HISS predicts that Mo5Ge3C (P63/mcm) has a density of electronic states g(E) within roughly 0.4 eV on either side of the Fermi level of 0.476 states/eV per atom.